First-principles data

rev-vdW-DF2 gives the transition state for diffusion of O into the Si-terminated C49-TiSi2(021) surface (axes a < c < b, the most weakly bound atom of an adsorbed layer of 9.8 O atoms/nm² (8 per cell), with the others left on the surface, between its most stable site on the surface and that up to 2.37 Å deep) (remark: the real surface would probably be partly covered by its own adatoms; the layer reconstructs the surface, and other reconstructions may be lower; the highest saddle may be that of a move along the surface) a h_O above the clean-surface top atomic plane of 0.32 Å, an O–Si NN distance of 1.68 Å, an O–Ti NN distance of 2.06 Å, a nearest-neighbor O–O distance between this atom and the rest of the layer of 2.35 Å and a Bader effective charge of O of -1.49 e.

rev-vdW-DF2 gives interstitial O beneath the Si-terminated (10-11) surface of hexagonal MoSi2 (least strongly bound atom of the O adlayer (5.6 nm⁻², 4 per cell), lowest-energy site at a depth of 2.15 to 4.3 Å, other adatoms remaining on the surface) a h_O above the clean-surface top atomic plane of -3.36 Å, an O–Si NN distance of 1.69 Å, an O–Mo NN distance of 2.05 Å, a nearest-neighbor O–O distance between this atom and the rest of the layer of 4.49 Å and a Bader effective charge of O of -1.64 e.